First-principles data

* RuCrSrBaO6 in P6_3mc, hexagonal: DFT (r2SCAN) theoretical density 6.13 g/cm³, energy relative to competing phases 15 meV atom⁻¹, cohesive energy E_c 5.46 eV atom⁻¹
* GaFe2O4 in P4_1, tetragonal: r2SCAN+U theoretical density 5.48 g/cm³, energy relative to competing phases 9 meV atom⁻¹
* SrAuSnF7 in P-1: DFT (r2SCAN) theoretical density 4.69 g/cm³, energy relative to competing phases 83 meV atom⁻¹, cohesive energy E_c 4.20 eV atom⁻¹
* Zr2Cr3Si5 in Ibam: DFT (r2SCAN) theoretical density 5.43 g/cm³, energy relative to competing phases 144 meV atom⁻¹, cohesive energy E_c 4.91 eV atom⁻¹, density of states at the Fermi energy 0.29 per eV per atom
* Zn3O2S in Cmc2_1, orthorhombic: r2SCAN+rVV10 theoretical density 5.21 g/cm³, energy relative to competing phases 42 meV atom⁻¹, cohesive energy E_c 3.70 eV atom⁻¹
* Fe2BaP4 in I4/mmm, tetragonal: DFT (r2SCAN) theoretical density 4.97 g/cm³, energy relative to competing phases 118 meV atom⁻¹, cohesive energy E_c 4.13 eV atom⁻¹, density of states at the Fermi energy 0.66 per eV per atom
* ZrMgN2 in Pmmn, orthorhombic: DFT (r2SCAN) theoretical density 5.21 g/cm³, cohesive energy E_c 5.85 eV atom⁻¹
* Pt2BaO5 in P-6m2, hexagonal: DFT (r2SCAN) theoretical density 8.85 g/cm³, energy relative to competing phases 34 meV atom⁻¹, cohesive energy E_c 4.74 eV atom⁻¹
* Ti7Ge in Pma2, orthorhombic: DFT (r2SCAN) theoretical density 4.99 g/cm³, energy relative to competing phases 39 meV atom⁻¹, cohesive energy E_c 4.80 eV atom⁻¹, density of states at the Fermi energy 0.73 per eV per atom
* YMnTe3 in Cmcm: HSE06+D3 theoretical density 6.71 g/cm³
* NaCuO2 in Cmcm: r2SCAN+U theoretical density 3.82 g/cm³, energy relative to competing phases 12 meV atom⁻¹
* AlWCa2 in P2/m, monoclinic: DFT (r2SCAN) theoretical density 4.02 g/cm³, energy relative to competing phases 126 meV atom⁻¹, cohesive energy E_c 3.97 eV atom⁻¹, density of states at the Fermi energy 0.63 per eV per atom
* Ir3Fe2B in P6_3/mmc, hexagonal: DFT (r2SCAN) theoretical density 15.55 g/cm³, energy relative to competing phases 59 meV atom⁻¹, cohesive energy E_c 6.31 eV atom⁻¹, density of states at the Fermi energy 0.48 per eV per atom
* Nb2Sr3CS4 in C2/c, monoclinic: r2SCAN+rVV10 theoretical density 4.30 g/cm³, energy relative to competing phases 81 meV atom⁻¹, cohesive energy E_c 5.75 eV atom⁻¹, density of states at the Fermi energy 0.13 per eV per atom
* MgCuZn3 in Cm: DFT (r2SCAN) theoretical density 6.42 g/cm³, energy relative to competing phases 25 meV atom⁻¹, cohesive energy E_c 2.14 eV atom⁻¹, density of states at the Fermi energy 0.24 per eV per atom
* AlCuYP in P4/nmm, tetragonal: r2SCAN+rVV10 theoretical density 4.73 g/cm³, energy relative to competing phases 399 meV atom⁻¹, cohesive energy E_c 4.60 eV atom⁻¹, density of states at the Fermi energy 0.40 per eV per atom
* Mn2CaGeN4 in P1, triclinic: DFT (r2SCAN) theoretical density 5.09 g/cm³, energy relative to competing phases 100 meV atom⁻¹, cohesive energy E_c 4.54 eV atom⁻¹, density of states at the Fermi energy 0.12 per eV per atom
* WY2N4 in Pc, monoclinic: DFT (r2SCAN) theoretical density 7.40 g/cm³, energy relative to competing phases 63 meV atom⁻¹, cohesive energy E_c 6.42 eV atom⁻¹
* TiRu2O7 in P42/mnm: r2SCAN+rVV10 theoretical density 5.52 g/cm³, energy relative to competing phases 41 meV atom⁻¹, cohesive energy E_c 5.55 eV atom⁻¹
* MgC in Pma2: r2SCAN+rVV10 theoretical density 1.86 g/cm³, energy relative to competing phases 42 meV atom⁻¹, cohesive energy E_c 4.72 eV atom⁻¹, density of states at the Fermi energy 0.23 per eV per atom
* KNa2AcBi2Se6 in C2/m: r2SCAN+rVV10 theoretical density 5.75 g/cm³, energy relative to competing phases 18 meV atom⁻¹, cohesive energy E_c 3.61 eV atom⁻¹
* NiAl2O4 in I-42d: DFT (r2SCAN) theoretical density 4.53 g/cm³, energy relative to competing phases -10 meV atom⁻¹, cohesive energy E_c 6.02 eV atom⁻¹ [expt.: NiAl2O4 (spinel, Fd-3m): density 4.45 g/cm³]
* TaTiAlN4 in Imma, orthorhombic: DFT (r2SCAN) theoretical density 6.73 g/cm³, cohesive energy E_c 6.45 eV atom⁻¹, density of states at the Fermi energy 0.045 per eV per atom
* Mn2CrTi2C2 in I4/mmm, tetragonal: DFT (r2SCAN) theoretical density 5.66 g/cm³, energy relative to competing phases 24 meV atom⁻¹, cohesive energy E_c 5.47 eV atom⁻¹, density of states at the Fermi energy 0.43 per eV per atom